| compound | functional | remark | result |
|---|---|---|---|
| cubic CaS (100) deposited on tetragonal Th$_2$N$_2$Te (102) | r2SCAN+rVV10 | - | work of separation per unit area 0.913 J/m^2; minimum atom–atom distance between film and substrate 2.41 Å; interfacial dipole shift -0.141 eV |
| Fm-3m MgS(100) on Pm-3m SrTiO3(100) | r2SCAN+rVV10 | - | work of separation per unit area 0.627 J/m^2; minimum atom–atom distance between film and substrate 2.05 Å; interfacial dipole shift 0.530 eV |
| P4/mmm TiAlN2(001) [rock salt (100)] on R-3m Sr2NI(0001) | r2SCAN+rVV10 | this method failed a lab check: work of separation | work of separation per unit area 0.504 J/m^2 |
| F-43m AlSb(110) on R-3c LaAlO3(11-20) | r2SCAN+rVV10 | - | work of separation per unit area 1.17 J/m^2; minimum atom–atom distance between film and substrate 1.79 Å; interfacial dipole shift 1.25 eV |
| rhombohedral MoS$_2$ (0001) deposited on orthorhombic BaSiO$_3$ (001) | r2SCAN+rVV10 | - | work of separation per unit area 0.339 J/m^2; minimum atom–atom distance between film and substrate 2.97 Å; interfacial dipole shift 0.502 eV |
| P63/mmc Pt2B(0001) on Pnma SrTa2O6(100) | r2SCAN+rVV10 | this method failed a lab check: work of separation | work of separation per unit area 0.832 J/m^2 |
| cubic NiAl (110) deposited on hexagonal ScB$_2$ (10$\bar{1}$1), fit 4 | r2SCAN+rVV10 | - | work of separation per unit area 3.07 J/m^2; minimum atom–atom distance between film and substrate 2.04 Å; contact potential V$_c$ 1.09 eV |
| hexagonal VB$_2$ (10$\bar{1}$2) deposited on cubic AlSb (110) | r2SCAN+rVV10 | this method failed a lab check: work of separation | work of separation per unit area 2.25 J/m^2 |
| tetragonal Mo$_5$Si$_3$ (100) deposited on orthorhombic SrSi$_6$N$_8$ (100) | r2SCAN+rVV10 | this method failed a lab check: work of separation | work of separation per unit area 2.97 J/m^2 |
| trigonal Te (10$\bar{1}$0) deposited on cubic GaN (100) | r2SCAN+rVV10 | - | work of separation per unit area 2.02 J/m^2; minimum atom–atom distance between film and substrate 1.95 Å; interfacial dipole shift -2.72 eV |
| cubic AgCl (100) deposited on orthorhombic Bi$_2$SiO$_5$ (100) | r2SCAN+rVV10 | - | work of separation per unit area 0.782 J/m^2; minimum atom–atom distance between film and substrate 2.36 Å; interfacial dipole shift -0.457 eV |
| Fm-3m HgF2(111) on F-43m GaAs(111)A, fit 3 | r2SCAN+rVV10 | - | work of separation per unit area 2.24 J/m^2; minimum atom–atom distance between film and substrate 1.80 Å; interfacial dipole shift 1.35 eV |
| hexagonal Be (0001) deposited on rock-salt MgO (100) | r2SCAN+rVV10 | this method failed a lab check: work of separation | work of separation per unit area 0.653 J/m^2 |
| cubic CaSe (100) deposited on cubic GaAs (110) | r2SCAN+rVV10 | - | work of separation per unit area 0.274 J/m^2; minimum atom–atom distance between film and substrate 3.44 Å; interfacial dipole shift -0.202 eV |
| cubic BaMoO$_3$ (100) deposited on fcc Pd (100) | r2SCAN+rVV10 | - | work of separation per unit area 2.23 J/m^2; minimum atom–atom distance between film and substrate 2.23 Å; contact potential V$_c$ -2.19 eV |
| cubic Ca$_3$BiN (110) deposited on hexagonal SrAs (10$\bar{1}$0) | r2SCAN+rVV10 | - | work of separation per unit area 1.09 J/m^2; minimum atom–atom distance between film and substrate 2.91 Å; interfacial dipole shift -0.364 eV |
| cubic YIr$_2$ (110) deposited on perovskite LaRhO$_3$ (100) | r2SCAN+rVV10 | this method failed a lab check: work of separation | work of separation per unit area 3.45 J/m^2 |
| orthorhombic GeS (100) deposited on rhombohedral RbHoO$_2$ (0001) | r2SCAN+rVV10 | - | work of separation per unit area 0.297 J/m^2; minimum atom–atom distance between film and substrate 3.58 Å; interfacial dipole shift 2.33 eV |
| P-3m1 MgO2H2(0001) on C2/m Ga4GeO8(20-1) | r2SCAN+rVV10 | - | work of separation per unit area 0.237 J/m^2; minimum atom–atom distance between film and substrate 2.10 Å; interfacial dipole shift -1.39 eV |
| orthorhombic PtSi (100) deposited on trigonal Pd$_3$P$_2$S$_8$ (0001) | r2SCAN+rVV10 | this method failed a lab check: work of separation | work of separation per unit area 0.799 J/m^2 |
| α-V$_3$S (110) deposited on cubic CdTe (100), fit 2 | r2SCAN+rVV10 | this method failed a lab check: work of separation | work of separation per unit area 1.48 J/m^2 |
| hexagonal Mg (0001) deposited on cubic V$_3$Sn (100) | r2SCAN+rVV10 | - | work of separation per unit area 1.80 J/m^2; minimum atom–atom distance between film and substrate 2.77 Å; contact potential V$_c$ -0.618 eV |
| cubic RuS$_2$ (100) deposited on cubic BaO (100) | r2SCAN+rVV10 | - | work of separation per unit area 0.582 J/m^2; minimum atom–atom distance between film and substrate 3.18 Å; interfacial dipole shift 1.23 eV |
| face-centered cubic Ag (100) deposited on tetragonal YSi$_2$ (001) | r2SCAN+rVV10 | - | work of separation per unit area 2.35 J/m^2; minimum atom–atom distance between film and substrate 2.55 Å; contact potential V$_c$ -0.106 eV |